Within DFT-PBEsol, F at the Σ3 symmetric tilt boundary with (111) boundary plane and [1-10] tilt axis in fcc Cu (A = 0.66 nm² per solute) (remark: only its sign in r2SCAN was checked against measurements) is found to have a free-surface minus interface segregation energy per solute atom (Rice-Wang, negative = embrittling), with the solute at its as-cleaved surface site of -1.75 eV.
Th segregant at the N-terminated Ir(111)/TiN(111) coincidence interface (1.02 nm² of interface per solute atom, surface cell ratio 16:13, relative rotation 13.9°, residual TiN strain 0.8% / 0.8%) was studied in DFT-PBEsol (remark: the same calculation in r2SCAN missed its lab check; an idealized interface, with no sites tried inside the TiN), where its solute-induced change in the work of separation per solute atom in the Rice-Wang model, solute on the TiN side after fracture (negative = embrittling) equals -0.68 eV.
Within DFT-PBEsol, Ag at the fcc Rh Σ5 (310)[001] symmetric tilt GB (A = 0.91 nm² per solute) (remark: only its sign in r2SCAN was checked against measurements) is found to have a solute-induced change in the work of separation per solute atom in the Rice-Wang model, lowest-energy site on either fracture surface (negative = embrittling) of -0.98 eV.
substitutional Cu on Si sites at the MoSi2(110)/TiN(111) interface (tetragonal MoSi2, Ti-terminated TiN) (0.71 nm² of interface per solute atom, surface cell ratio 4:9, relative rotation 0.1°, residual TiN strain 0.9% / 0.6%) was studied in DFT (r2SCAN) (remark: this method missed its lab check; an idealized interface, with no sites tried inside the TiN; the conductor would break within itself first), where its solute-induced change in the work of separation per solute atom in the Rice-Wang model, solute on the TiN side after fracture (negative = embrittling) equals 0.39 eV and its segregation-induced change in W_sep per unit area (solute staying on the TiN fracture surface) equals 0.09 J m-2.
N at the coincidence interface of Ru(0001) with N-terminated wurtzite AlN(000-1) (0.76 nm² of interface per solute atom, surface cell ratio 4:3, relative rotation 30°, residual AlN strain 0.5% / 0.5%) was studied in DFT-PBEsol (remark: the same calculation in r2SCAN missed its lab check; an idealized interface, with no sites tried inside the AlN; includes a transfer of charge that parted faces wouldn't have), where its solute-induced change in the work of separation per solute atom in the Rice-Wang model, solute on the AlN side after fracture (negative = embrittling) equals -1.95 eV.
Ta at the coincidence interface of Ru(0001) with Ta-terminated WC-type TaN(0001) (1.01 nm² of interface per solute atom, surface cell ratio 16:13, relative rotation 13.9°, residual TaN strain 2.2% / 2.2%) was studied in RPBE (remark: the same calculation in r2SCAN missed its lab check; an idealized interface, with no sites tried inside the TaN; the conductor would break within itself first), where its solute-induced change in the work of separation per solute atom in the Rice-Wang model, solute on the TaN side after fracture (negative = embrittling) equals 1.93 eV.
interstitial H at the coincidence interface of RuAl(110) with Si-terminated 3C-SiC(111) (one solute atom per 1.64 nm², matched at 13:20 surface cells, rotated by 16.1°, SiC strained by 0.8% and -1.3%) was studied in DFT (r2SCAN) (remark: this method missed its lab check; an idealized interface, with no sites tried inside the SiC; includes a transfer of charge that parted faces wouldn't have), where its solute-induced change in the work of separation per solute atom in the Rice-Wang model, solute on the SiC side after fracture (negative = embrittling) equals -1.16 eV and its segregation-induced change in W_sep per unit area (solute staying on the SiC fracture surface) equals -0.11 J m-2.
the Σ3 (111)[1-10] symmetric tilt CSL boundary in CsCl-type RuAl with Ru substituted by Mn (A = 0.62 nm² per solute) was studied in DFT (r2SCAN) (remark: not checked against measurements; the fracture surfaces are metastable), where its solute-induced change in the work of separation per solute atom in the Rice-Wang model, lowest-energy site on either fracture surface (negative = embrittling) equals -1.24 eV, its W_sep(segregated) − W_sep(clean), solute at the lowest-energy site on either fracture surface equals -0.32 J m-2 and its solute segregation energy to the free surface of RuAl, substitutional bulk reference, most favourable site on either fracture surface (negative favours segregation) equals -1.29 eV.
F at the [1-100](11-21) STGB in hcp Ru (tilt axis [1-100], boundary plane (11-21)) (A = 0.84 nm² per solute) was studied in DFT (r2SCAN) (remark: only its sign was checked against measurements; the host has moments that may be an artifact), where its solute-induced change in the work of separation per solute atom in the Rice-Wang model, lowest-energy site on either fracture surface (negative = embrittling) equals -4.51 eV and its W_sep(segregated) − W_sep(clean), solute at the lowest-energy site on either fracture surface equals -0.86 J m-2.
In impurity at the Σ9 (114)[1-10] symmetric tilt grain boundary in body-centered cubic Mo (A = 0.84 nm² per solute) was studied in DFT (r2SCAN) (remark: only its sign was checked against measurements), where its free-surface minus interface segregation energy per solute atom (Rice-Wang, negative = embrittling), with the solute at its as-cleaved surface site equals -1.06 eV and its solute-induced change in work of separation, without solute migration to a more stable surface site equals -0.20 J m-2.
Cu segregated to the coincidence interface between Ru(0001) and TiN(001) (1.01 nm² of interface per solute atom, surface cell ratio 16:11, relative rotation 4.3°, residual TiN strain 3.1% / -0.2%) was studied in RPBE (remark: the same calculation in r2SCAN missed its lab check; an idealized interface, with no sites tried inside the TiN), where its solute-induced change in the work of separation per solute atom in the Rice-Wang model, solute on the TiN side after fracture (negative = embrittling) equals 2.15 eV.
Within DFT (r2SCAN), interstitial C at the metastable form of the Σ5 (310)[001] symmetric tilt grain boundary in θ-CuAl2 (A = 0.91 nm² per solute) (remark: not checked against measurements; a lower structure may exist) is found to have a solute-induced change in the work of separation per solute atom in the Rice-Wang model, lowest-energy site on either fracture surface (negative = embrittling) of 0.08 eV, a W_sep(segregated) − W_sep(clean), solute at the lowest-energy site on either fracture surface of 0.01 J m-2 and a fracture-surface segregation energy, lowest over the sites of both surfaces, relative to interstitial solute in bulk CuAl2 (negative = attractive) of -0.60 eV.
Within DFT-PBEsol, Ti at the Rh(111)/Ti-terminated TiN(111) coincidence interface (1.00 nm² of interface per solute atom, surface cell ratio 16:13, relative rotation 13.9°, residual TiN strain -0.4% / -0.4%) (remark: the same calculation in r2SCAN missed its lab check; an idealized interface, with no sites tried inside the TiN; the conductor would break within itself first) is found to have a solute-induced change in the work of separation per solute atom in the Rice-Wang model, solute on the TiN side after fracture (negative = embrittling) of 3.27 eV.
P segregant at the N-terminated Cu(111)/TiN(111) coincidence interface (0.66 nm² of interface per solute atom, surface cell ratio 4:3, relative rotation 30°, residual TiN strain -2.4% / -2.4%) was studied in RPBE (remark: the same calculation in r2SCAN missed its lab check; an idealized interface, with no sites tried inside the TiN), where its solute-induced change in the work of separation per solute atom in the Rice-Wang model, solute on the TiN side after fracture (negative = embrittling) equals -1.32 eV.
Within DFT-PBEsol, B at the Ir/SiO2 coincidence phase boundary, (111) plane of Ir against the O-terminated (0001) plane of α-quartz SiO2 (0.83 nm² of interface per solute atom, surface cell ratio 13:4, relative rotation 13.9°, residual SiO2 strain -0.4% / -0.4%) (remark: the same calculation in r2SCAN missed its lab check; an idealized interface, with no sites tried inside the SiO2; the partner has distorted; a lower, rearranged form isn't counted; the fracture surfaces are metastable; the bare oxygen-rich face may have a lower form) is found to have a ΔW_sep per solute atom (Rice-Wang), solute on the Ir fracture surface, negative for embrittlement of 1.82 eV.
Within RPBE, S substituting for Mo at the coincidence interface of tetragonal MoSi2(110) with Ti(0001) (Γ = 1/0.71 atoms/nm², 4:9 interface supercell, twisted by 0.1°, Ti lattice strained 2.8% and 2.5%) (remark: the same calculation in r2SCAN missed its lab check; an idealized interface, with no sites tried inside the Ti; the conductor would break within itself first) is found to have a solute-induced change in the work of separation per solute atom in the Rice-Wang model, solute on the MoSi2 side after fracture (negative = embrittling) of -1.37 eV.
Within DFT-PBEsol, interstitial F at the Σ5 (310)[001] STGB in CaF2-type NiSi2 (A = 0.92 nm² per solute) (remark: not checked against measurements; the fracture surfaces are metastable; the cut leaves faces that lie above the crystal's plain ones) is found to have a solute-induced change in the work of separation per solute atom in the Rice-Wang model, lowest-energy site on either fracture surface (negative = embrittling) of -1.63 eV.
an interstitial H atom at the Ru(0001)/CoSi2(111) coincidence interface with Si termination on the CoSi2 side (Γ = 1/0.86 atoms/nm², 7:13 interface supercell, twisted by 5.2°, Ru lattice strained 2% and 2%) was studied in DFT (r2SCAN) (remark: this method missed its lab check; an idealized interface, with no sites tried inside the Ru; the conductor would break within itself first), where its ΔW_sep per solute atom (Rice-Wang), solute on the Ru fracture surface, negative for embrittlement equals -0.71 eV and its segregation-induced change in ideal work of fracture per unit area, solute ending up on the Ru fracture surface equals -0.13 J m-2.
interstitial O segregated to the B20 CoSi(001)/TiN(111) interface with N termination of the TiN (1.15 nm² of interface per solute atom, surface cell ratio 6:15, relative rotation 0°, residual TiN strain 1.5% / -2.4%) was studied in DFT (r2SCAN) (remark: this method missed its lab check; an idealized interface, with no sites tried inside the TiN; may not be fully relaxed; the host has moments that may be an artifact; the interface was relaxed in a higher electronic state), where its solute-induced change in the work of separation per solute atom in the Rice-Wang model, solute on the CoSi side after fracture (negative = embrittling) equals -0.73 eV and its segregation-induced change in W_sep per unit area (solute staying on the CoSi fracture surface) equals -0.10 J m-2.
Within RPBE, P substituting for Si at the coincidence interface of C54 TiSi2(001) with Ru(0001) (interfacial solute concentration 1 atom per 0.79 nm², surface meshes matched 1:3, azimuthal rotation 29.9°, epitaxial strains in Ru of 2% and 1.4%, Miller indices for a < b < c) (remark: the same calculation in r2SCAN missed its lab check; an idealized interface, with no sites tried inside the Ru; the conductor would break within itself first) is found to have a solute-induced change in the work of separation per solute atom in the Rice-Wang model, solute on the TiSi2 side after fracture (negative = embrittling) of -0.36 eV.
cadmium at the Σ7 (321)[-111] symmetric tilt grain boundary in fcc aluminum (A = 1.19 nm² per solute) was studied in RPBE (remark: only its sign in r2SCAN was checked against measurements), where its solute-induced change in the work of separation per solute atom in the Rice-Wang model, lowest-energy site on either fracture surface (negative = embrittling) equals -0.46 eV.
S replacing W at the (211) twin in C11b-structured WSi2 (A = 0.85 nm² per solute) was studied in RPBE (remark: not checked against measurements), where its free-surface minus interface segregation energy per solute atom (Rice-Wang, negative = embrittling), with the solute at its as-cleaved surface site equals -2.95 eV.
Within DFT-PBEsol, H-segregated Mo(110)/Ti(0001) coincidence interface (Γ = 1/1.05 atoms/nm², 15:14 interface supercell, twisted by 0.4°, Ti lattice strained 1.4% and -0.6%) (remark: the same calculation in r2SCAN missed its lab check; an idealized interface, with no sites tried inside the Ti; the partner has distorted) is found to have a ΔW_sep per solute atom (Rice-Wang), solute on the Ti fracture surface, negative for embrittlement of -0.41 eV.
S substituting for Al at the metastable form of the coincidence interface of IrAl(110) with O-terminated α-quartz SiO2(0001) (1.27 nm² of interface per solute atom, surface cell ratio 10:6, relative rotation 0°, residual SiO2 strain 1.4% / -0.6%) was studied in DFT (r2SCAN) (remark: this method missed its lab check; an idealized interface, with no sites tried inside the SiO2; the partner has distorted; the clean interface may be only metastable; the host has moments that may be an artifact; the conductor would break within itself first; the fracture surfaces are metastable; the bare oxygen-rich face may have a lower form), where its solute-induced change in the work of separation per solute atom in the Rice-Wang model, solute on the IrAl side after fracture (negative = embrittling) equals -2.71 eV and its segregation-induced change in W_sep per unit area (solute staying on the IrAl fracture surface) equals -0.34 J m-2.